First-principles data

compound & space group & case & method & remark & result \\
\hline
STeZn2 & No. 115 & (110)-plane biaxial strain: -2.25% & GGA-PBEsol & without LO-TO splitting & top optical phonon 273 cm-1 \\
GeSSe & Imma & - & GGA-PBE & - & density of states within about 0.4 eV of the Fermi level 0.245 states/eV per atom \\
YIn2N3 (yttrium indium nitride) & No. 15 & (001)-plane biaxial strain: -3% & r²SCAN & - & energy relative to the unstrained cell 30.98 meV/atom; mean in-plane stress, positive in tension -12.71 GPa \\
O4SiSn & No. 65 & keeping the TiSiO4 lattice & GW (G₀W₀@LDA) & - & theoretical band gap 5.95 eV \\
Ag2In4LiNaS8 & No. 5 & (001)-plane biaxial strain: +3% & r²SCAN & - & volume 25.5 Å³/atom \\
Ca2CuVF10 (calcium copper vanadium fluoride) & No. 2 & - & PBE+U & - & theoretical gap between filled and empty bands at the mesh's k-points, which can be wider than the band gap (0 if under 0.1 eV) 1.51 eV \\
VNb2TaO8 & P2/m & -2% uniaxial strain along [100] & MACE-MPA-0 (machine-learned potential) & - & energy relative to the unstrained cell 1.460 meV/atom; uniaxial stress, positive in tension -1.870 GPa \\
intermetallic Ni2InSn & No. 225 & (001)-plane biaxial strain: -2% & GGA-PBE & - & density 9.290 g/cm³; mean distance to the nearest neighbour 2.733 Å; shortest distance from In to its first shell of neighbours 2.733 Å; longest distance from In to its first shell of neighbours 2.733 Å; strain normal to the (001) plane 2.917 % \\
ClSbSn & No. 156 & - & GGA-PBE & doubtful & density of states within about 0.2 eV of the Fermi level 0.189 states/eV per atom \\
HZO (HfZrO4) & No. 14 & (001)-plane biaxial strain: -3% & GGA-PBEsol & - & volume 12.1 Å³/atom \\
NbVN2 (niobium vanadium nitride) & No. 123 & - & AM05 & doubtful & spin polarisation near the Fermi level 13.53 %; largest spin moment on one atom 0.495 μB \\
NSiTi & No. 31 & - & DFT-LDA & - & net moment 0.08 μB/atom \\
Hf3ZrO8 & P-4m2 & +1.5% uniaxial strain along [100], other dimensions held & GGA-PBE & - & theoretical band gap 4.24 eV \\
Al4AsSb3 & No. 215 & - & GGA-PBEsol & - & energy of formation -0.18 eV/atom \\
Sr2BiNbO6 (strontium bismuth niobium oxide) & No. 123 & - & MACE-MPA-0 (machine-learned potential) & without LO-TO splitting & top optical phonon 681 cm-1 \\
CGe2Si & No. 25 & pressure: 9 GPa & GFN1-xTB (tight binding) & - & volume 16.5 Å³/atom \\
Y3Sc2InN6 (yttrium scandium indium nitride) & No. 156 & - & PET-OMAD-S (machine-learned potential) & without LO-TO splitting & top optical phonon 596 cm-1 \\
Sr2HfZrO6 (strontium hafnium zirconium oxide) & No. 87 & (001)-plane biaxial strain: -1% & DFT-LDA & - & theoretical smallest direct gap 3.759 eV \\
AsGaInP & No. 156 & (11-20)-plane biaxial strain: -0.5% & GGA-PBEsol & - & lowest optical phonon at the zone centre (negative if imaginary) 50.59 cm⁻¹ \\
Ta2VN3 (tantalum vanadium nitride) & No. 174 & keeping the Ta2NbN3 lattice & LAK & - & density of states within about 0.2 eV of the Fermi level 0.181 states/eV per atom \\
YScAlN3 (yttrium scandium aluminum nitride) & No. 107 & - & optB86b-vdW & - & mean electron mass 0.21 m_e \\
Li3Cu & Pm-3m & - & GGA-PBE & - & Drude plasma energy (mean over directions) 5.994 eV; resistivity times mean free path, ρλ (mean over directions) 10.97 10⁻¹⁶ Ω m²; Poisson's ratio (Hill average) 0.304; longitudinal speed of sound in a polycrystal 4.319 km/s; transverse speed of sound in a polycrystal 2.292 km/s; elastic Debye temperature 308.2 K \\
BiS3Sb & No. 12 & - & HSE & - & theoretical band gap 1.04 eV \\
rhombohedral tungsten disulfide & - & - & DFT-LDA & - & lowest optical phonon at the zone centre (negative if imaginary) 300.4 cm⁻¹ \\